compound  space group  case  method  remark  E_form [eV]
HfTi2ZrS8  P2/m  neutral S vacancy (next to 2 Hf and 1 Ti), 24-atom cell, from the pure elements  PBE+D3(BJ)  -  3.56
SnGeSi2O8  Cmmm, no. 65  neutral missing oxygen atom (v_{O}) (next to 1 O, 2 Si and 1 Sn), 24-atom simulation cell, with respect to the elemental phases  GGA-PBE  -  3.55
Si2GeN4  P2_1/m, no. 11  neutral germanium antisite on the silicon site (Ge_{Si}) (site 1 of 2), 28-atom simulation cell, with respect to the elemental phases  r²SCAN  -  2.74
Ta3Nb  Fm-3m, no. 225  neutral missing tantalum atom (v_{Ta}) (next to 8 Ta), 32-site supercell, μ_Nb at the Nb-rich limit  SevenNet-0 (machine-learned potential)  -  2.57
Sb4SSe2Te3  -  neutral missing antimony atom (v_{Sb}) (next to 2 S, 3 Se and 1 Te) in a sheet, 20-atom simulation cell, with respect to the elemental phases  GGA-PBEsol  doubtful  1.91
LaAgSb2  P4/nmm, no. 129  neutral missing lanthanum atom (v_{La}), 32-atom simulation cell, with respect to the elemental phases  PET-OMAD-S (machine-learned potential)  -  4.11
Al6PAs2Sb3  Pm, no. 6  neutral arsenic antisite on the aluminum site (As_{Al}) (site 4 of 6), 48-atom simulation cell, with respect to the elemental phases  optB86b-vdW  doubtful: it includes the strain energy of another functional's geometry  1.71
HfTi7Si8  Fmmm, no. 69  neutral missing silicon atom (v_{Si}) (site 2 of 2), 32-atom simulation cell, with respect to the elemental phases  r²SCAN  doubtful  1.84
WMoS4  P-6m2, no. 187  neutral missing sulfur atom (v_{S}) (next to 3 W), 24-atom simulation cell, with respect to the elemental phases  PET-MAD-S 1.6+D3(BJ) (machine-learned potential)  -  3.73
beta-WB  -  neutral missing boron atom (v_{B}), 28-site supercell, μ_W at the W-rich limit  GGA-PBEsol  -  -0.36
KHgAs  P6_3/mmc, no. 194  neutral missing potassium atom (v_{K}), 24-atom simulation cell, with respect to the elemental phases  PET-OMat-S+D3(BJ) (machine-learned potential)  -  2.28
Ge3Si3N8  Imm2, no. 44  neutral missing silicon atom (v_{Si}) (6-fold site), 28-atom simulation cell, with respect to the elemental phases  PET-MAD-S 1.6 (machine-learned potential)  doubtful: the cell, or its vacuum, may be too small for this result  8.82
PbCdSe2  R-3m, no. 166  neutral missing cadmium atom (v_{Cd}), 28-atom simulation cell, with respect to the elemental phases  LDA  doubtful: it includes the strain energy of another functional's geometry  2.05
LiNO3  R-3c, no. 167  neutral missing nitrogen atom (v_{N}), 40-atom simulation cell, with respect to the elemental phases  r²SCAN  doubtful: it includes the strain energy of another functional's geometry  2.81
LiCu3  I4/mmm, no. 139  neutral missing lithium atom (v_{Li}), 32-site supercell, μ_Cu at the Cu-rich limit  MACE-MPA-0 (machine-learned potential)  -  1.08
WMoGe2Si2  C2/m, no. 12  neutral missing molybdenum atom (v_{Mo}), 36-atom simulation cell, with respect to the elemental phases  GGA-PBEsol  -  3.16